DFT results

At the r²SCAN on HSE06 geometries level, N on O's site next to N on O's site in rutile SnO2 [P42/mnm] (charge +2, spin 1, about C1 symmetry, nucleus: Sn with 5 O at 2.01 to 2.06 Å and 1 N at 2.34 Å, 2.34 Å from the atom with the most spin) (remark: the isotropic part lacks core polarization) shows an isotropic ¹¹⁹Sn hyperfine coupling constant A_iso of -289 MHz and an A_dip(¹¹⁹Sn) (A∥ = A_iso + 2A_dip) of -20.6 MHz.

According to DD-PBE0 on HSE06 geometries, the barium-tin pair (Ba_{Hf}–Sn_{Hf}) in monoclinic HfO2 [P21/c, No. 14] (charge -1, spin 1/2, about C1 symmetry, nucleus: Sn with 6 O at 1.99 to 2.15 Å, part of the defect, 2.91 Å from the atom with the most spin) (remark: the isotropic part lacks core polarization) has an isotropic ¹¹⁹Sn hyperfine coupling constant A_iso of 106 MHz and an A_dip(¹¹⁹Sn) (A∥ = A_iso + 2A_dip) of 4.31 MHz.